Simulation summary

According to PBEsol+U+V, MnBaTeO6 [P312, #149] (element: Mn) has an average Hubbard interaction ⟨U⟩ by the linear-response (LR) method of 7.41 eV, a mean linear-response V (metal–ligand) of 1.18 eV and a d character of the VBM (PBEsol+U+V) of 3 %.
At the r2SCAN meta-GGA level, Si31O64As [C2, #5] (remark: the magnetic order is undecided) shows a maximum atomic magnetic moment μ_max of 0.22 μ_B and a saturation magnetic polarisation Js of 0.01 T.
According to r2SCAN+rVV10, Ag2Ga2Te3S [C2] has a formation enthalpy of -0.36 eV atom⁻¹.
According to r2SCAN+rVV10, PdAg2P2O7 [C2/c, #15] has a formation enthalpy of -1.57 eV atom⁻¹.